Crystal & System & Functional & Remark & r(C–H) within the adsorbate [angstrom] & r(C–Si) within the adsorbate [angstrom] & Length of the longest Si-H bond within the adsorbed species [angstrom] \\
\hline
SiH3CH3 adsorbed on Si-terminated C54-TiSi2(111) precovered with 10.3 CH3 per nm² & 1.36 nm² cell & rev-vdW-DF2 & the surface itself rearranges; the layer rearranges into a lower form than its reference; the layer has a lower arrangement that the search missed; may include a further rebuilding of the surface & 1.10 & 1.88 & 1.50 \\